| compound | symmetry | system | method | remark | result |
|---|---|---|---|---|---|
| amorphous indium-gallium oxide (1:1 In:Ga) | - | O atom (bonded to 2 In and 1 Ga at 1.88 to 2.16 Å), pristine, quenched model 2 | r²SCAN with semicore states | such values missed their lab check; a learned potential made the glass | quadrupole coupling C_Q of ¹⁷O 4.02 MHz |
| β-Si₃N₄(0001) (NH₂: 6.0 nm⁻², NH: 6.0 nm⁻²) | - | etch step (*N)2(*NH)SiH + H2O(g) → (*N)2SiH(OH)···*NH2 (H2O adding across the Si-N back bond (to *NH)), lateral cell size: 1.50 nm² | r²SCAN+rVV10 | - | highest occupied level of the slab (before the step, relative to vacuum) -4.33 eV; lowest unoccupied level of the slab (before the step, relative to vacuum) -0.53 eV; change in the cell's outward dipole (at the transition state, from the surface before the step) -0.12 e Å |
| Zr₃P | P4₂/n | - | RPBE//rev-vdW-DF2 | not checked against measurements | harmonic free energy of formation at 200 °C (from solid Zr and black phosphorus) -0.842 eV/atom; harmonic free energy of formation at 300 °C (from solid Zr and black phosphorus) -0.837 eV/atom; harmonic free energy of formation at 400 °C (from solid Zr and black phosphorus) -0.832 eV/atom |
| V_O at the 180° (010) DW in polar o-phase HfO₂ (Pca2_1) | - | DW type: locally Pbca with tetragonal pattern inverted and no polar-layer offset, charge: +2, defect position in nonpolar parent cell: (0.25, 0.75, 0.25), site: 3-fold O, DW area per defect: 53 Å², DW motion: O through the cation plane | r²SCAN+rVV10 | not checked against measurements; uncorrected for its images' field, which can attract the wall | barrier for the wall to step through the defect (easier direction) 0.992 eV; barrier for the wall to step through the defect (harder direction) 1.078 eV; highest overall climb for the wall to pass the defect (easier direction) 1.132 eV; highest overall climb for the wall to pass the defect (harder direction) 1.132 eV |
| adlayer of Me-amd on Ru/Si-terminated CsCl-type RuSi(110) | - | 1.7 nm² cell, Me-amd: N,N'-dimethylacetamidinate | r²SCAN+rVV10//rev-vdW-DF2 | not checked against measurements | mean formation energy per adsorbate (0.6 per nm², against CH4(g), NH3(g) and H2(g)) 3.61 eV; mean formation energy per adsorbate (1.2 per nm², against CH4(g), NH3(g) and H2(g)) 3.61 eV; mean formation energy per adsorbate (1.8 per nm², against CH4(g), NH3(g) and H2(g)) 3.64 eV; mean formation energy per adsorbate (2.4 per nm², against CH4(g), NH3(g) and H2(g)) 3.73 eV; mean formation energy per adsorbate (2.9 per nm², against CH4(g), NH3(g) and H2(g)) 3.79 eV; mean formation energy per adsorbate (3.5 per nm², against CH4(g), NH3(g) and H2(g)) 3.93 eV |
| clean Mo(110) surface | - | full inhibitor layer of butanal (bound by butanal → C4H7O* + ½ H2), 5.9 molecules per nm² in a 1.54 nm² surface cell | r²SCAN+rVV10 | - | work function 3.08 eV |
| amorphous SiO₂ with 4.1 OH per 100 Å² of surface | - | reaction O-[C5H13O2Si]* + HfCp2Me2 → O-Hf(C5H5)2Me* + [C5H13O2Si]Me (HfCp2Me2 = bis(cyclopentadienyl)dimethylhafnium) at a full inhibitor layer of trimethoxy(propyl)silane (bound by Si(nPr)(OMe)3 + H* → SiC5H13O2* + CH4O; 2.8 per nm²), 1.45 nm² periodic slab model | rev-vdW-DF2//r²SCAN+rVV10 | not checked against measurements; from a constrained structure, not a true saddle; one patch of a glass that a learned potential made; the slab has a lower form | transition-state energy (relative to the separated reactants) 2.79 eV; activation barrier (from the adsorbed state) 3.35 eV |
| HI(ads) on Ni(111) | - | - | optB88-vdW//rev-vdW-DF2 | the same calculation in rev-vdW-DF2 missed its lab check on binding energies; some starts fell apart, so it may be short-lived | harmonic free energy of adsorption at 10 Pa (200 °C) 0.47 eV; harmonic free energy of adsorption at 10 Pa (300 °C) 0.68 eV; harmonic free energy of adsorption at 10 Pa (400 °C) 0.90 eV |
| dissociative electron ionization of gaseous InH₃(C₂H₄) to InH₃⁺ (as an ion–neutral complex), C₂H₄ and 2 electrons | - | - | CCSD(T)//ωB97X-D3(BJ) | not checked against measurements | thermochemical threshold energy at 0 K 9.94 eV |
| rutile SnO₂ | P4₂/mnm | Vac(O), charge +1, spin 1/2, about C2v symmetry, nucleus: Sn with 6 O at 2.05 to 2.12 Å, 3.71 Å from the atom with the most spin | PBEsol on HSE06 geometries | the isotropic part lacks core polarization | isotropic ¹¹⁹Sn hyperfine coupling a -721 MHz; axial ¹¹⁹Sn hyperfine coupling b (A∥ = a + 2b) -9.83 MHz |
| free pair of neutral copper and germanium atoms | - | unrestricted formalism, lowest electronic state obtained | scalar-relativistic r²SCAN | - | net number of unpaired spins (0.25 Å apart) 1; net number of unpaired spins (0.3 Å apart) 1; net number of unpaired spins (0.35 Å apart) 3; net number of unpaired spins (0.4 Å apart) 3; net number of unpaired spins (0.45 Å apart) 1; net number of unpaired spins (0.5 Å apart) 3 |
| Cu substituting for Al at the metastable form of the coincidence interface of Al-terminated θ-CuAl2(001) with Ta-terminated WC-type TaN(0001) | - | Γ = 1/1.08 nm⁻² (antisite atoms), 3:15 surface-cell registry, azimuthal rotation 15°, TaN strained 0.1% and -3.7% | GGA-PBEsol | the same calculation in r2SCAN missed its lab check; an idealized interface, with no sites tried inside the TaN; the clean interface may be only metastable; the conductor would break within itself first; the fracture surfaces are metastable | Rice-Wang change in the work of separation per antisite atom (negative if embrittling) (antisite atom on the CuAl2 fracture surface) -0.78 eV |
| amorphous In-Zn oxide (In:Zn = 2:1) | - | O atom (bonded to 4 In; 2.82 Å from the defect) at an O vacancy holding one H (charge -1; as H on metal; the missing O was bonded to 3 In; nearest metals In at 1.5 Å, In at 2.1 Å, In at 2.4 Å, Zn at 2.4 Å and In at 3.6 Å) | LAK on r²SCAN geometries | such values missed their lab check; a learned potential made the glass; it may ionize in a larger cell; metals trap two of the electrons, and in HSE06 such forms are almost never as stable as charge +1; includes a lasting rearrangement of the glass | quadrupole coupling C_Q of ¹⁷O 1.82 MHz |
| (101̄0) slab in vacuum with 6 cation layers cleaved from bulk wurtzite ZnO (space group P6_3mc) | - | 2×1 surface unit cell, area 34 Å², H₂O adsorbed on both sides, 5 on each | r²SCAN+rVV10 | not checked against measurements; some molecules are loosely bound and turn easily; sensitive to the arrangement of H; the k-mesh can miss a band edge | ionisation energy (mean of both faces) 6.37 eV; electron affinity (mean of both faces) 4.81 eV; calculated band gap (counting any surface states) 1.55 eV |
| AlSb | - | Si(Sb), 1×10²⁰ cm⁻³ of defects in the -1 charge state, neglecting phonon-carrier scattering | HSE06 (partly with r²SCAN force constants) + T-matrix and Boltzmann transport | the same calculation in r2SCAN missed its lab check on dopants that give free carriers | lattice thermal conductivity at 300 K (with only the defect's mass change) 35.7 W/(m K) |
| ScCp2Cl adsorbed on Sc/Si-terminated ScSi(010) (axes c < a < b) | - | - | detailed balance with unit sticking on RPBE//rev-vdW-DF2 | the same calculation in rev-vdW-DF2 missed its lab check on binding energies | log10 of the desorption rate constant in s⁻¹ (200 °C) 11.8; log10 of the desorption rate constant in s⁻¹ (300 °C) 12.9; log10 of the desorption rate constant in s⁻¹ (400 °C) 13.6 |
| Cu(cyclo[CCHCHCHCH]) adsorbed on Al-terminated θ-CuAl2(001) | - | - | rev-vdW-DF2 | - | shortest bond from adsorbate Cu to surface Cu 2.39 Å; shortest bond from adsorbate Cu to surface Al 2.49 Å; shortest bond from adsorbate C to surface Al 2.00 Å; longest C-C bond length within the adsorbate 1.45 Å; longest Cu-C bond length within the adsorbate 2.29 Å |
| Ge(111), with one Cl on each top Ge atom | - | etch step (*Ge)3GeCl + HF(g) → (*Ge)2GeClF + *GeH (HF breaking the Ge-Ge back bond), 1.25 nm² cell | HSE06-D3(BJ)//r²SCAN+rVV10 | its k-points omit Γ, so the gap may be too wide | calculated gap of the thin slab with its surface states (before the step) 1.72 eV; highest occupied level of the slab (before the step, relative to vacuum) -6.54 eV; lowest unoccupied level of the slab (before the step, relative to vacuum) -4.82 eV; calculated gap of the thin slab with its surface states (at the transition state) 1.63 eV; calculated gap of the thin slab with its surface states (with the products adsorbed) 1.78 eV |
| oxygen vacancy near the a-HfO₂/a-InGaZnO₄ interface | - | 6.7 Å into the amorphous InGaZnO4 from interface 2, total charge 0, reaction: the O vacancy + H2 → 2 H on its cations | r²SCAN+rVV10 + transition-state theory with a kT/h prefactor | one path at one site in one model; may include a change elsewhere in the stack; the products have a lower arrangement; not checked against measurements | log10 of the zero-point-corrected reverse rate per second (at 125 °C) -0.1; log10 of the zero-point-corrected reverse rate per second (at 400 °C) 5.5 |
| amorphous indium-zinc oxide (1:2 In:Zn) | - | O atom (bonded to 3 In and 1 Zn at 2.11 to 2.18 Å), pristine, quenched model 1 | LAK on r²SCAN geometries | such values missed their lab check; a learned potential made the glass; the sign means little, as η is near 1 | quadrupole coupling C_Q of ¹⁷O 1.94 MHz |
| low-density a-InGaZnO₄ (ρ = 5.53 g/cm³) | - | Zn atom (bonded to 4 O; 3.67 Å from the defect) at an O vacancy holding one H (charge -1; as H on metal; the missing O was bonded to 1 In, 1 Ga and 2 Zn; nearest metals Zn at 1.9 Å, Ga at 1.9 Å, In at 2.3 Å, Zn at 2.4 Å and Ga at 3.5 Å) | LAK on r²SCAN geometries | such values missed their lab check; a learned potential made the glass; it may ionize in a larger cell; metals trap two of the electrons, and in HSE06 such forms are almost never as stable as charge +1 | quadrupole coupling C_Q of ⁶⁷Zn 19.9 MHz |
| interstitial F in amorphous In-Ga-Zn oxide (In:Ga:Zn = 10:1:1) | - | at a site where it rests at charge -1 as a fluoride ion, with F bonded to Zn at 1.98 Å, In at 2.22 Å, In at 2.54 Å, Fermi level at the conduction band minimum, against ½F2 | HSE06 (relaxed in HSE06) | a learned potential made the glass; not checked against measurements; one site in one model | formation energy (charge -1) -3.02 eV |
| P42/nmc tetragonal ZrO₂ containing 18.8% germanium on the metal sites | - | zero external stress, random alloy modelled by one Zr₂₆Ge₆O₆₄ SQS | HSE | not checked against measurements; the tetragonal cell is distorted, and is tetragonal only on average | shortest edge of the pseudocubic cell 5.005 Å; middle edge of the pseudocubic cell 5.046 Å; longest edge of the pseudocubic cell 5.283 Å |
| HF₂⁻-induced splitting of Si(GeH₃)₂(OH)-GeH₃ (SiGe model cluster) at its Si–Ge bond under aqueous conditions | - | 3 extra explicit H2O, [etchant] = 1 M, associative pathway | PBE0-D3(BJ)/SMD//B3LYP-D4 | this method missed its lab check | Gibbs energy of the product complex relative to the separated reactants (25 °C) -47.1 kJ/mol |
| gaseous SnBr⁻ | - | triplet, anion of: tin monobromide | ωB97M-V//ωB97X-D3(BJ) | the singlet is spin-contaminated, so the true gap is probably about twice this | electronic energy of the singlet relative to the triplet 0.19 eV |
| oxygen vacancy (V_O) in amorphous indium gallium zinc oxide with In:Ga:Zn = 1:1:2 | - | sample #1, 162 atoms | DD-PBE0 | a learned potential made the glass; not checked against measurements; corrected for the glass's own relaxation | long-range migration barrier from the deepest site (charge +2) 1.39 eV |
| Si-H oxidation step for SiGe in aqueous PAA (peracetic acid) modeled with the Si(GeH₃)F₂-H cluster | - | stepwise oxidation mechanism, 3 additional explicit waters, etchant concentration 1 mol/L | ωB97M-V/C-PCM//B3LYP-D4 | this method missed its lab check; the change with temperature is unreliable | log10 of the Eyring rate per bond in s⁻¹ (80 °C, 1 mol/L of etchant) -2.0 |
| O_i in a-Ga-Zn-O (Ga:Zn = 5:1) | - | at a site where it rests at charge 0 as a peroxide ion, with O bonded to Ga at 1.89 Å, and O bonded to Ga at 1.93 Å, Ga at 1.96 Å | r²SCAN | a learned potential made the glass; not checked against measurements, and a related check on crystals missed; a single hole may be bound too weakly; one site in one model | effective correlation energy U -0.74 eV |
| the gas-phase dissociative ionization e⁻ + W(OH) → W + OH⁺ + 2 e⁻ | - | - | CCSD(T)//ωB97X-D3(BJ) | not checked against measurements; includes a large, rough spin-orbit shift; a ground state's spin is unsure | thermochemical threshold energy at 0 K 17.40 eV |
| rhombohedral YOF | - | C(F), dopant-favourable growth limit, (Δμ_C, Δμ_F) = (0, -5.77) eV with respect to the elements | r²SCAN with HSE06 band edges | an unsure finite-size correction; not checked against measurements | formation energy with Fermi level at valence band top (charge +5) -9.63 eV; formation energy with Fermi level at valence band top (charge +4) -6.73 eV |
| Ca₂Ni₃Ge₂ | Pmma | r2SCAN-relaxed structure, b < c < a | HSE06 + Boltzmann transport with a constant relaxation time | the same calculation in r2SCAN missed its lab check on Hall coefficients for a constant mean free path; so anisotropic that a polycrystal's value can lie far from the mean | ordinary weak-field Hall coefficient at 295 K (negative if electron-like) (field along a) -3.95 ×10⁻¹⁰ m³/C; ordinary weak-field Hall coefficient at 295 K (negative if electron-like) (field along b) 1.90 ×10⁻¹⁰ m³/C; ordinary weak-field Hall coefficient at 295 K (negative if electron-like) (field along c) 4.85 ×10⁻¹⁰ m³/C; ordinary weak-field Hall coefficient at 295 K (negative if electron-like) (averaged over directions) 0.931 ×10⁻¹⁰ m³/C |
| the gas-phase dissociative electron attachment e⁻ + Ru(allyl)Cl(CO) → Ru(allyl)(CO) + Cl⁻ | - | - | PBE0-D3(BJ)//ωB97X-D3(BJ) | not checked against measurements | thermochemical threshold energy at 0 K 0.45 eV |